Simulation summary

crystal; space group; case; functional; remark; result
silicon (100)-(2×1) surface with one OH group and one hydrogen atom per dimer and the groups lined up on one side of the row; -; "band of the rock of CH3 bonded to C (mixed with the rock of CH3 bonded to N; the highest in wavenumber of 3 such; 2 modes per cell) at the reacting site after the step O-H* + Hf(NEtMe)4 → O-Hf(NEtMe)3* + HNEtMe, 1.2 nm² surface cell"; rev-vdW-DF2; "not checked against measurements; the product may have lower forms"; surface-normal component of the infrared intensity per cell 6.3 km/mol
Ru(0001), with a quarter layer of O in hcp hollows (2×2); -; "band of the C-H stretch of CH3 bonded to Al and Ru (the higher in wavenumber of 2 such; one mode per cell) at the reacting site after the step AlMe3 → AlMe2* + Me*, 1.0 nm² cell"; r²SCAN+rVV10; the product may have lower forms; "mean bond distance of the stretching bonds 1.099 Å; bond-projected interatomic force constant in Cartesian coordinates 29.2 eV/Å²"
Li₂Sn₅; P4/mbm; crystal structure from r2SCAN; LAK + Boltzmann transport with a constant mean free path; "the same calculation in r2SCAN missed its lab check; a component's sign depends on the scattering that is assumed"; "ordinary Hall coefficient for B ∥ a and ω_cτ ≪ 1 at 295 K (R_H < 0 for electrons) 0.473 ×10⁻¹⁰ m³/C; 295 K low-field ordinary Hall coefficient (B along c, electrons negative, holes positive) -0.263 ×10⁻¹⁰ m³/C; ordinary Hall coefficient R_0 in the weak-field limit at 295 K, averaged over directions (negative for electron-like carriers) 0.228 ×10⁻¹⁰ m³/C"
rhombohedral perovskite LaAlO₃; -; V(O)-Ca(La) associate, ground-state structure at each charge state q; DD-r²SCAN; "rough, as the host's stress is far from linear; the pair may not be bound; its two charges lie on unlike sites or axes; not checked against measurements"; "pressure derivative of the (0/-1) level position above the valence-band maximum 0 meV/GPa; d(E_C − E_T)/dp, 0/-1 level -8 meV/GPa"
zincite (ZnO); -; Si(Zn)-Ag(Zn) associate, charge +2, spin 1/2, about C1 symmetry, nucleus: O with 3 Zn at 1.95 to 2.00 Å and 1 Ag at 2.13 Å, 2.13 Å from the atom with the most spin; PBEsol on HSE06 geometries; -; "Fermi contact hyperfine coupling a_iso of ¹⁷O -30.5 MHz; uniaxial hyperfine constant b of the oxygen-17 nucleus (A∥ = a + 2b) -30.2 MHz; ¹⁷O quadrupole coupling constant -2.98 MHz; spin density integrated over the atom's Voronoi cell 0.190 electrons"
Pt/a-HfO₂/Pt junction with (111)-oriented electrodes; -; "Pt atom (bonded to 1 N at 1.96 Å, 7 Pt at 2.71 to 2.83 Å and 1 Hf at 3.50 Å; bonded to the added N; in the electrode's outer plane) at interstitial N (0.9 Å outside the electrode's outer plane) in a stack"; r²SCAN ΔSCF; "atoms' shifts narrowly missed their lab check; one small model of the interface; the stack has a lower, rebuilt form"; Pt 4f chemical shift relative to the same atom in the absence of the defect 0.74 eV
α-AlF₃(011̄2) plus one AlF₃ unit; -; reaction Al(OH)* + 2 F* → AlF2(OH)(g) at the added Al atom (originally bonded to 5 F), 1.92 nm² supercell; r²SCAN+rVV10; not checked against measurements; etch product desorption energy 3.88 eV
3C-GaP; -; Cr(Ga) defect, charge 0, spin 3/2, about C3v symmetry, nucleus: Cr with 4 P at 2.36 to 2.38 Å, part of the defect and with the most spin; DD-PBE0 on HSE06 geometries; "transition-metal guests' couplings missed their lab check; the orbital term is left out, and may be large"; "A_iso(⁵³Cr) 12.5 MHz; anisotropic hyperfine constant b of ⁵³Cr (A∥ = a + 2b) -4.19 MHz"
zinc-blende GaAs; -; diffusion of the S(As)-V(As) complex, path: the lowest for long-range travel, charge -2; HSE06; "a rival form or path lies close; the same calculation in r2SCAN missed its lab check"; "migration volume ΔV_m = ∂E_m/∂P -11.4 Å3; rate of change of the diffusion barrier with equibiaxial tensile strain in the (001) plane, lowest value over orientations -28 meV/%; dE_m/dε for in-plane biaxial strain, (001) plane (ε > 0 in tension, max. over orientations) 131 meV/%; (∂E_m/∂ε)_min over orientations, uniaxial stress along [110], tension positive -97 meV/%; upper limit over orientations of the slope of hopping barrier versus tensile strain, uniaxial loading along [110] 162 meV/%"
α-cristobalite SiO₂(101) with a single-silanol surface concentration of 4.9 × 10¹⁴ cm⁻²; -; "reaction O-SiH2(NEt2)* + N2H4 → O-SiH2(NHNH2)* + HNEt2 (co-reactant's ligand exchange; following O-H* + SiH2(NEt2)2 → O-SiH2(NEt2)* + HNEt2; the grafted Si is bonded to one O of the surface), cell area 1.63 nm²"; HSE06-D3(BJ)//r²SCAN+rVV10 with a CCSD(T) cluster correction; not checked against measurements; "reactant E_ad (negative for exothermic adsorption) -0.88 eV; E(separated products) − E(separated reactants) 0.14 eV"
ferroelectric orthorhombic HfO₂; -; N(O)-N(O) associate, charge +1, at a 3-fold site of O, C1 symmetry, local vibrational mode: the only one, mainly a stretch of N-N; r2SCAN; -; "fractional contribution to the mode's kinetic energy from the defect's other nitrogen atom 0.51; kinetic energy distribution (KED) fraction for one of the two N atoms in the defect 0.48"
non-crystalline In–Ga–Zn oxide with [In]:[Ga]:[Zn] = 1:2:1; -; "O atom (bonded to 2 Ga and 1 Zn; 3.48 Å from the defect) at interstitial H (charge -1; as a hydroxyl; nearest metals In at 2.7 Å, In at 2.9 Å, Ga at 3.1 Å, Ga at 3.2 Å and In at 3.2 Å)"; r2SCAN; "not checked against measurements; a learned potential made the glass; metals trap two of the electrons, and in HSE06 such forms are almost never as stable as charge +1; includes a lasting rearrangement of the glass; without the cell's charged background, about 0.2 eV higher per unit of positive charge; with the core hole its sign may differ"; "initial-state ΔBE(O 1s) vs. the O mean in the defect-free film -0.12 eV; initial-state ΔBE(O 1s) vs. the same atom without the defect -0.48 eV"
tetragonal BaTiO₃(001) thin film (space group P4mm) with aluminum (001) top and bottom electrodes shorted together; -; 17 cation planes thick, ending in BaO, fcc Al strained to fit the film, started as one domain, polarity named as it started; TASK on r²SCAN+rVV10 geometries; "not checked against measurements; the film split into two opposed domains, so its polarization and field are only means; an electrode reconstructed; sensitive to spin; carriers spilled into the film in r2SCAN+rVV10, so barriers and fields reflect a pinned band edge, not the interface; rough, as the potential in the film isn't linear"; out-of-plane E-field in the film (negative if depolarizing) -0.1 MV/cm
anatase TiO₂; -; interstitial Pt (Ptᵢ) diffusion, path: the lowest for long-range travel, charge +2; r2SCAN; not checked against measurements; "barrier height for migration 1.70 eV; migration volume ΔV_m = ∂E_m/∂P 4.3 Å3; slope of migration energy vs. tensile biaxial strain in the (001) plane -1 meV/%; (∂E_m/∂ε)_min over orientations, uniaxial stress along [100], tension positive -71 meV/%; upper limit over orientations of the slope of hopping barrier versus tensile strain, uniaxial loading along [100] 70 meV/%"
amorphous Ga-Zn oxide (Ga:Zn = 1:5); -; "O atom (bonded to 1 Ga and 3 Zn; to 1 Ga and 2 Zn without the defect; 3.49 Å from the defect) at interstitial H (charge -1; as a hydroxyl; nearest metals Zn at 2.4 Å, Zn at 2.5 Å, Zn at 2.5 Å, Zn at 2.6 Å and Ga at 2.8 Å)"; LAK on r²SCAN geometries; "such values missed their lab check; a learned potential made the glass; metals trap two of the electrons, and in HSE06 such forms are almost never as stable as charge +1; includes a lasting rearrangement of the glass"; electric quadrupole coupling constant C_Q of the O-17 nucleus -1.75 MHz
amorphous ternary oxide containing indium and zinc in a mole ratio of 1 to 3; -; "O atom (bonded to 4 Zn; 3.05 Å from the defect) at an O vacancy holding one H (charge +1; as H on metal; the missing O was bonded to 1 In and 3 Zn; nearest metals In at 1.8 Å, Zn at 2.1 Å, Zn at 2.2 Å, Zn at 2.2 Å and In at 3.3 Å)"; HSE06 on r²SCAN geometries; "such values missed their lab check; a learned potential made the glass"; electric quadrupole coupling constant C_Q of the O-17 nucleus 2.17 MHz